Crystal	Symmetry	Case	Functional	Remark	Result	lab value
RbNiSbO4	R-3	-	PBE+U	-	volume 17.7 Å³ per atom	-
LiMg7	P-6m2	+1% biaxial strain in the (0001) plane	DFT-r2SCAN	-	volume 22.5 Å³ per atom	-
Ta2Nb2AsP3	C2	+2% uniaxial strain along [100]	DFT (LDA)	doubtful	density of states within about 0.2 eV of the Fermi level 0.103 states/eV per atom	-
TiWAs2	Imm2	-0.5% biaxial strain in the (010) plane	DFT-PBEsol	without LO-TO splitting	highest zone-center phonon frequency 345 cm⁻¹	-
HfS2	-	nanosheet, +2% uniaxial strain along the shortest lattice vector	HSEsol	-	calculated smallest direct gap 2.781 eV	-
Li2MgSb	P6_3/mmc	-	LDA (VWN)	-	density of states within about 0.2 eV of the Fermi level 0.459 states/eV per atom	-
39R-SiC	R3m	-	DFT-PBEsol	-	lattice constant a 3.081 Å; lattice constant c 98.23 Å; density 3.216 g/cm³; mean distance to the nearest neighbour 1.886 Å; shortest distance from Si to another atom 1.885 Å	a = 3.073, c = 82.94 Å (33R); SiC (α, P63mc): density 3.2 g/cm³ (ceramic, sintered)
3R-GaSe	-	-2% (0001) biaxial strain	optB88-vdW	-	energy relative to the unstrained cell 6.460 meV/atom; mean in-plane stress, positive in tension -2.132 GPa	-
ordered Hf0.5Zr0.5O2	Pmmn	-2% (001) biaxial strain	DFT-PBEsol	-	volume 10.6 Å³ per atom	-
ordered Hg0.5Zn0.5O	Cmmm	+3.6% strain applied along the [100] axis	DFT-PBE	-	longest distance from Zn to its first shell of neighbours 2.022 Å; mean transverse strain -1.056 %	-
TiO2	P3_221	+2.4% (0001) biaxial strain	DFT-PBE	-	calculated smallest direct gap 3.372 eV	unstrained TiO2 (anatase, I41/amd): smallest direct gap 3.5 eV
L11 NiCu	-	-2% (0001) biaxial strain	WC	-	mean Fermi velocity 3.799 10⁵ m/s; largest spin moment on one atom 0.000 μB	-